Simulation summary

4H-SiC (space group P63mc), Ga on Si's site next to interstitial F, in its lowest form at each charge by r²SCAN (remark: the pair may not be bound; its two charges lie on unlike sites or axes; not checked against measurements) → charge-state transition level (0/2−) referenced to the VBM 0.93 eV, ∂(ε(0/-2) − E_VBM)/∂P -2 meV/GPa, rate of change with pressure of EC − ET for the (0/-2) level 5 meV/GPa
cubic perovskite TiSrO3, substitutional beryllium impurity at the titanium site (Be_{Ti}) by r2SCAN with HSE06 band edges (remark: a further charge may be stable) → upper limit of the stable charge-state range 2 e, lowest stable defect charge state -2 e
GeSi3 (space group P-4m2), substitutional nickel impurity at the silicon site (Ni_{Si}), an ordered alloy, on the 1c site with 4 Si neighbours at a mean 2.36 Å by HSE (remark: a charge may not be stable; less sure for a partly filled d or f shell; this method missed its lab check) → charge-state transition level (+/0) referenced to the VBM 0.02 eV, donor ionization energy (+/0) 0.89 eV
Si-N bond scission by aqueous H3PO4 in Si(NH2)2(OH)-NHSiH3 (a model cluster for Si3N4), 2 further explicit waters, etchant at 1 mol/L, a second alternative to the lowest path found, associative path by ωB97M-V/SMD//B3LYP-D4 (remark: this method missed its lab check; rough, as a constrained structure stands in for a saddle; ωB97M-V's Si-N barriers are far below those from measured etch rates) → ΔG‡(25 °C, largest rise from reactants or any earlier minimum) 61.5 kJ/mol
the reaction Si(CH3)(OC(CH3)(CHC(CH3)(O)))* → SiOC(CH3)(CHC(CH3)(O))* + CH3* on Pt(111) by rev-vdW-DF2 (remark: not checked against measurements) → ΔrE for separately adsorbed species 0.62 eV
NbN (niobium nitride) (space group P-6m2), substitutional zinc impurity at the nitrogen site (Zn_{N}), rich limits set by the pure elements or spontaneous vacancies, ignoring other compounds by PBEsol on r2SCAN geometries (remark: not checked against measurements) → solution energy of Zn under Nb-rich conditions, relative to bulk Zn 5.85 eV, solution energy of Zn under N-rich conditions, relative to bulk Zn 8.51 eV
amorphous In-Zn oxide (In:Zn = 5:1), Zn atom (neighbours O at 1.87, 1.92, 1.96 and 2.21 Å; nearest metal Zn at 2.60 Å; 2.49 Å from the defect) at an O vacancy (charge +2; the missing O was bonded to 1 In and 2 Zn; nearest metals In at 2.2 Å, Zn at 2.3 Å, Zn at 2.5 Å, In at 3.2 Å and In at 3.7 Å) by r²SCAN (remark: such values missed their lab check; a learned potential made the glass) → ⁶⁷Zn quadrupole coupling constant (C_Q) 34.6 MHz, EFG tensor asymmetry 0.82
hydroxyl-terminated wurtzite ZnO(0001) with bridging OH at a surface density of 5.6 nm⁻², C atom (in CH3In; bonded to 3 H and In) of the adsorbed product of the step O-H* + O-InMe2* → (O)2InMe* + CH4 (earlier: InMe3 binds at O-H and loses Me as CH4), coverage 0.92 per nm² by PBEsol ΔSCF on r2SCAN+rVV10 geometries (remark: its lab check passed, but had no case like this; the slab has an unscreened polarization field; the slab's own field lowers the top's lines by roughly 0.2 eV against the substrate's; the product may have lower forms) → C 1s BE (vs. E_vac of the adsorbate-free surface, one-point calibration to experiment) 287.76 eV
CH3* on acac-precovered NiAl(110) (mixed Al–Ni termination, 2.4 acac ligands/nm²), 1.64 nm² cell, acac: acetylacetonate by optB88-vdW//rev-vdW-DF2 (remark: the same calculation in rev-vdW-DF2 missed its lab check on clean surfaces) → E_ads (negative if bound) -1.66 eV
SiF4 on Ru/Si-terminated RuSi(110) (CsCl type) with 14.4 Si/nm² precoverage, 0.97 nm² cell by r2SCAN+rVV10//rev-vdW-DF2 (remark: the same calculation in rev-vdW-DF2 missed its lab check on clean surfaces) → E_ads (negative if bound) -0.27 eV, adsorption energy relative to that on the clean surface (positive = destabilized) 0.01 eV
the aqueous cleavage of the Zr-O bond of Zr(OH)3-OSi(OH)3 (a cluster model of a silicate of Zr) by F⁻, 3 further explicit waters, etchant at 1 mol/L, a path on which the metal first binds the new group by ωB97M-V/SMD//B3LYP-D4 (remark: this method missed its lab check; includes the metal's uptake of water; the metal may hold too few waters; forms with a further bridge, which can be much lower, were left out) → electronic energy of TS1 relative to separated reactants, Zr–F forming and Zr–O breaking -113.4 kJ/mol
Ti2CN (space group I41/amd), diffusion of titanium-site zinc via titanium vacancies, an ordered alloy by PBEsol on r2SCAN geometries (remark: not checked against measurements) → vacancy–solute binding energy, positive for attraction -0.07 eV
gaseous AlMe(O2CH), name: (formato)(methyl)aluminium by G0W0@ωB97X-D3(BJ)//ωB97X-D3(BJ) (remark: not checked against measurements) → binding energy of occupied level 7, counted from the highest, with levels of like energy grouped 16.3 eV, binding energy of occupied level 8, counted from the highest, with levels of like energy grouped 17.2 eV, binding energy of occupied level 9, counted from the highest, with levels of like energy grouped 18.0 eV, binding energy of occupied level 10, counted from the highest, with levels of like energy grouped 21.3 eV, binding energy of occupied level 11, counted from the highest, with levels of like energy grouped 21.4 eV, binding energy of occupied level 12, counted from the highest, with levels of like energy grouped 22.0 eV
amorphous gallium zinc oxide with an atomic Ga:Zn ratio of 1:5, Zn atom (bonded to 4 O; 3.33 Å from the defect) at an O vacancy holding one H (charge -1; as H on metal; the missing O was bonded to 2 Ga and 1 Zn; nearest metals Ga at 1.4 Å, Ga at 1.6 Å, Zn at 1.7 Å, Zn at 3.2 Å and Zn at 3.3 Å) by LAK on r2SCAN geometries (remark: such values missed their lab check; a learned potential made the glass; it may ionize in a larger cell; metals trap two of the electrons, and in HSE06 such forms are almost never as stable as charge +1; the sign means little, as η is near 1) → ⁶⁷Zn quadrupole coupling constant (C_Q) 14.8 MHz
wurtzite GaN (space group P63mc), Sc on Ga's site next to interstitial Li, charge +1, atom: N with 1 Li at 1.90 Å, 3 Ga at 1.98 to 2.00 Å and 1 Sc at 2.08 Å, 1.9 Å from the defect by r2SCAN ΔSCF (remark: such values missed their lab check) → N 1s BE shift vs. pristine crystal 0.19 eV, initial-state N 1s binding-energy shift with respect to the pristine crystal 0.15 eV, final-state contribution to the N 1s core-level shift relative to the perfect crystal 0.04 eV
amorphous gallium zinc oxide with an atomic Ga:Zn ratio of 5:1, O atom (bonded to 1 Ga and 2 Zn; 3.78 Å from the defect) at interstitial H (charge -1; as a hydroxyl; nearest metals Ga at 2.5 Å, Ga at 2.5 Å, Ga at 2.5 Å, Zn at 2.6 Å and Ga at 3.2 Å) by r²SCAN (remark: not checked against measurements; a learned potential made the glass; metals trap two of the electrons; without the cell's charged background, about 0.2 eV higher per unit of positive charge; with the core hole its sign may differ) → O 1s XPS binding energy shift (initial-state approximation) referenced to the mean of all O sites in the defect-free film -0.66 eV, initial-state ΔBE(O 1s) vs. the same atom without the defect -0.07 eV